First-principles data

Compound, System, Functional, Remark, Result
CCHCHCHCCC* + O* -> CCCHCHCCC* + OH* on Mo (110), -, harmonic transition-state theory on RPBE//rev-vdW-DF2, "the barrier may be far too high, as the path may not begin at the reactant's lowest pose", "log10 of the forward rate constant in s⁻¹ at 200 °C, per site at unit coverages -6.5; log10 of the forward rate constant in s⁻¹ at 300 °C, per site at unit coverages -3.0; log10 of the forward rate constant in s⁻¹ at 400 °C, per site at unit coverages -0.6; base-10 logarithm of the per-site reverse rate constant in s⁻¹ at 300 °C and unit coverages 2.7"
reaction Ru(Me-amd)2(CO)2* → Ru(CH3NC(CH3)NCH2)(Me-amd)(CO)2* + H* on Ru(0001), "Me-amd: N,N'-dimethylacetamidinate", harmonic transition-state theory on RPBE//rev-vdW-DF2, -, base-10 logarithm of the forward reaction rate constant in s⁻¹ at 200 °C 8.0; base-10 logarithm of the forward reaction rate constant in s⁻¹ at 300 °C 9.0; base-10 logarithm of the forward reaction rate constant in s⁻¹ at 400 °C 9.7; base-10 logarithm of the per-site reverse rate constant in s⁻¹ at 300 °C and unit coverages 0.7; log10 of the reactive sticking probability at 300 °C -13.3
CHCHCHC(a) → CCHCHC(a) + H(a) on the Al-terminated (001) face of θ-CuAl₂, -, harmonic transition-state theory on rev-vdW-DF2, this method missed its lab check on barriers, base-10 logarithm of the forward reaction rate constant in s⁻¹ at 200 °C 0.9; base-10 logarithm of the forward reaction rate constant in s⁻¹ at 300 °C 3.1; base-10 logarithm of the forward reaction rate constant in s⁻¹ at 400 °C 4.7; base-10 logarithm of the per-site reverse rate constant in s⁻¹ at 300 °C and unit coverages 6.9
reaction Rh(acac)(CO)* → Rh(CO)* + acac* on Si-terminated MnP-type RhSi(011) (axes b < a < c), acac: acetylacetonate, harmonic transition-state theory on r²SCAN+rVV10//rev-vdW-DF2, the same calculation in rev-vdW-DF2 missed its lab check on barriers, base-10 logarithm of the forward reaction rate constant in s⁻¹ at 200 °C 1.1; base-10 logarithm of the forward reaction rate constant in s⁻¹ at 300 °C 3.1; base-10 logarithm of the forward reaction rate constant in s⁻¹ at 400 °C 4.5; base-10 logarithm of the per-site reverse rate constant in s⁻¹ at 300 °C and unit coverages 4.4
SiBr₃CH₃* → SiBr₃* + CH₃* on Si-terminated tetragonal MoSi₂(112), -, harmonic transition-state theory on rev-vdW-DF2, this method missed its lab check on barriers, base-10 logarithm of the forward reaction rate constant in s⁻¹ at 200 °C -2.7; base-10 logarithm of the forward reaction rate constant in s⁻¹ at 300 °C 0.1; base-10 logarithm of the forward reaction rate constant in s⁻¹ at 400 °C 2.1; base-10 logarithm of the per-site reverse rate constant in s⁻¹ at 300 °C and unit coverages -10.3; log10 of the reactive sticking probability at 300 °C -12.5
reaction Ta(HN(CH3)2)(N(CH3)2)3(NH)* → Ta(N(CH3)2)3(NH)* + HN(CH3)2* on N-terminated ε-TaN(10-11), -, harmonic transition-state theory on r²SCAN+rVV10//rev-vdW-DF2, the same calculation in rev-vdW-DF2 missed its lab check on barriers, base-10 logarithm of the forward reaction rate constant in s⁻¹ at 200 °C 9.2; base-10 logarithm of the forward reaction rate constant in s⁻¹ at 300 °C 9.9; base-10 logarithm of the forward reaction rate constant in s⁻¹ at 400 °C 10.3; base-10 logarithm of the per-site reverse rate constant in s⁻¹ at 300 °C and unit coverages -11.9
reaction Rh(MeCp)* + O* → Rh* + cyclo[C(CH3)(O)CHCHCHCH]* on Rh(211), -, harmonic transition-state theory on r²SCAN+rVV10//rev-vdW-DF2, "the same calculation in rev-vdW-DF2 missed its lab check on barriers; the saddle is only one stage's, and another may be higher; a much lower path may exist; DFT didn't follow the whole path; the slab's lower magnetic state isn't used", "log10 of the forward rate constant in s⁻¹ at 200 °C, per site at unit coverages -10.9; log10 of the forward rate constant in s⁻¹ at 300 °C, per site at unit coverages -6.7; log10 of the forward rate constant in s⁻¹ at 400 °C, per site at unit coverages -3.8; base-10 logarithm of the per-site reverse rate constant in s⁻¹ at 300 °C and unit coverages 3.7"
formation of acac_ads and H_ads from Hacac_ads on the Co(0001) slab, "Hacac: acetylacetone (enol), acac: acetylacetonate", harmonic transition-state theory on rev-vdW-DF2, this method missed its lab check on barriers, base-10 logarithm of the forward reaction rate constant in s⁻¹ at 200 °C 7.6; base-10 logarithm of the forward reaction rate constant in s⁻¹ at 300 °C 8.6; base-10 logarithm of the forward reaction rate constant in s⁻¹ at 400 °C 9.4; base-10 logarithm of the per-site reverse rate constant in s⁻¹ at 300 °C and unit coverages 2.0; log10 of the reactive sticking probability at 300 °C -0.8
CH₂NC* → CHNC* + H* on Co/Si-terminated CoSi(100), -, harmonic transition-state theory on optB88-vdW//rev-vdW-DF2, the same calculation in rev-vdW-DF2 missed its lab check on barriers, base-10 logarithm of the forward reaction rate constant in s⁻¹ at 200 °C 8.4; base-10 logarithm of the forward reaction rate constant in s⁻¹ at 300 °C 9.1; base-10 logarithm of the forward reaction rate constant in s⁻¹ at 400 °C 9.7; base-10 logarithm of the per-site reverse rate constant in s⁻¹ at 300 °C and unit coverages 11.6
reaction Ni(CH3C(O)CC(CH3)O)(acac)* → Ni(acac)* + CH3C(O)CC(CH3)O* on Al/Ni-terminated NiAl(110), acac: acetylacetonate, harmonic transition-state theory on optB88-vdW//rev-vdW-DF2, the same calculation in rev-vdW-DF2 missed its lab check on barriers; no saddle was found on the path, base-10 logarithm of the forward reaction rate constant in s⁻¹ at 200 °C 10.3; base-10 logarithm of the forward reaction rate constant in s⁻¹ at 300 °C 10.8; base-10 logarithm of the forward reaction rate constant in s⁻¹ at 400 °C 11.2; base-10 logarithm of the per-site reverse rate constant in s⁻¹ at 300 °C and unit coverages 11.9
the reaction CCHCHCC* → CCHCHC* + C* on Ir(211), -, harmonic transition-state theory on optB88-vdW//rev-vdW-DF2, "the same calculation in rev-vdW-DF2 missed its lab check on barriers; the barrier may be too low, as DFT didn't follow the whole path", base-10 logarithm of the forward reaction rate constant in s⁻¹ at 200 °C 1.9; base-10 logarithm of the forward reaction rate constant in s⁻¹ at 300 °C 4.0; base-10 logarithm of the forward reaction rate constant in s⁻¹ at 400 °C 5.4; base-10 logarithm of the per-site reverse rate constant in s⁻¹ at 300 °C and unit coverages 3.0
dissociation of adsorbed CH₃Cl into adsorbed CH₃ and an adsorbed Cl atom on Al-terminated γ-TiAl(110), -, harmonic transition-state theory on RPBE//rev-vdW-DF2, may include the slab's own magnetism; the program warned about an electronic state, base-10 logarithm of the forward reaction rate constant in s⁻¹ at 200 °C 3.5; base-10 logarithm of the forward reaction rate constant in s⁻¹ at 300 °C 5.1; base-10 logarithm of the forward reaction rate constant in s⁻¹ at 400 °C 6.2; base-10 logarithm of the per-site reverse rate constant in s⁻¹ at 300 °C and unit coverages -5.8; log10 of the reactive sticking probability at 300 °C -10.0